| crystal | space group | system | method | p-projected spin magnetization within the atom's PAW sphere [electrons] |
|---|---|---|---|---|
| monoclinic HfO2 | P21/c | Os on Hf's site, charge +2, spin 1, about C1 symmetry, nucleus: O with 1 Os at 2.01 Å and 3 Hf at 2.19 to 2.32 Å, 2.01 Å from the atom with the most spin | HSE06 | 0.038 |
| sapphire (alumina) | - | native oxygen interstitial next to hafnium replacing aluminum, charge +2, spin 1/2, about C1 symmetry, nucleus: O with 4 Al at 1.88 to 2.08 Å and 1 O at 2.16 Å, 2.16 Å from the atom with the most spin | HSE06 | 0.214 |